Simulation summary

Crystal  Symmetry  Theory  Remark  Result
monoclinic Sc$_4$Al$_2$YN$_7$  #12  PBEsol  -  hole mass (harmonic mean over directions) 0.383 m_e
cubic Cd$_4$H$_5$F$_3$  #215  rSCAN  -  hole mass (harmonic mean over directions) 0.481 m_e
Al4Sb2AsBi  I-42m  mBJ  -  hole mass (harmonic mean over directions) 0.201 m_e
Al3GaSb2As2  Cmm2  r2SCAN  -  hole mass (harmonic mean over directions) 0.200 m_e; energy of mixing from Al3GaSb4 and Al3GaAs4 in the P-43m structure 36.30 meV/atom
monoclinic Zn$_3$Cd$_2$MgO$_6$  #6  PBE  doubtful: the gap is so narrow that the bands may be inverted  hole mass (harmonic mean over directions) 0.874 m_e
monoclinic AlSc$_3$Ga$_2$B$_2$N$_8$  #5  PBE  -  hole mass (harmonic mean over directions) 1.248 m_e
CdZn5S4Se2  Cm  PBEsol  -  hole mass (harmonic mean over directions) 0.337 m_e
La2YAlO6  P21  r2SCAN  -  hole mass (harmonic mean over directions) 1.854 m_e; energy of mixing from La3AlO6 and Y3AlO6 in the Cmc21 structure 4.493 meV/atom